Calculated properties

When a vacancy–Si defect pair (VY–SiY) in cubic Y₂O₃ (Ia-3) (charge -1, spin 1/2, on the Y site with 6 O at a mean 2.28 Å and the Y site with 6 O at a mean 2.28 Å, about C1 symmetry, nucleus: Y with 6 O at 2.24 to 2.33 Å, 4.96 Å from the atom with the most spin) is calculated with DFT-HSE06 (remark: this charge is never the stable one; the isotropic part lacks core polarization), the isotropic hyperfine constant a of yttrium-89 is -1.05 MHz and the axial component b of the ⁸⁹Y hyperfine tensor (where A∥ = a + 2b) is -0.41 MHz.